Q: What does DFT-HSE06 give for La4GeSi3 in #25 (+1.5% biaxial strain parallel to (001), zero out-of-plane strain)?
A: The theoretical band gap Eg is 0.00 eV.

Task: estimate the WC result for Sc4BSb2 in I4/mmm.
Answer: average volume per atom 21.2 Å^3/atom

Task: estimate the DFT (LDA) result for MnPd2Al in P4/mmm (remark: not the ground state).
Answer: heat of formation -0.45 eV per atom

Q: What does DFT-r2SCAN give for NiPt3Mo in #15?
A: The lattice parameter along the a axis is 4.717 angstrom, the unit-cell edge length b is 13.76 angstrom, the unit-cell parameter c is 4.701 angstrom, the D_calc is 17.09 g cm⁻³, the mean NN distance is 2.692 angstrom and the ∠(a, c) of the conventional cell is 109.6 deg.